Computed values

When a tantalum-on-hafnium substitution (Ta_Hf) (site 3 of 5) in Hf5VC2N4 [Cm] (1 in every 15 substituted) is calculated with HSE06 hybrid DFT, the total magnetization of the cell is 3.833 Bohr magnetons and the max. atomic spin moment m_s is 1.663 Bohr magnetons.
When a two-dimensional (2D) nanosheet of H2CrO2 [Cmc2_1] (2 monolayers) is calculated with HSEsol (remark: not the ground state), the theoretical energy band gap is 2.16 eV.
When the (010) surface plane of Al4P2AsSb [Cm] (4.1 Å thick layer) is calculated with GGA-PBE, the surface formation energy is 0.53 J/m².
Measurements on undoped CuGaO2 (delafossite) find an optical gap of 3.6 eV (direct absorption edge). We ran rSCAN on a neutral gallium monovacancy (V_Ga) in 2H delafossite copper gallium oxide (biaxially strained by -1% in the (0001) plane, cell of 32 atoms) and found that its theoretical largest gap near E_F is 1.266 eV and its theoretical energy gap between occupied and unoccupied states is 0.000 eV.
We ran DFT-LDA on a molybdenum-on-niobium substitution (Mo_Nb) (site 2 of 2) in LaYNb2O8 [C2] (1 in every 4 substituted) and found that its total magnetization of the cell is 1 Bohr magnetons.
When a two-dimensional (2D) nanosheet of ordered In0.5Ga0.5Se [Cm] (2 monolayers) is calculated with vdW-DF2 (remark: doubtful), the conduction band minimum below the vacuum level is 4.62 eV.
When a neutral scandium-on-lanthanum antisite defect (Sc_La) in LaScAl2O6 [Imm2] (40-atom host supercell, chemical potentials taken from the elemental phases) is calculated with PET-OMat-S (machine-learned potential), the ΔE_f is 0.76 eV.
When the (110) surface plane of B2 ruthenium aluminide [Pm-3m] (12.6 Å thick layer) is calculated with GGA-PBE, the work function φ is 4.88 eV.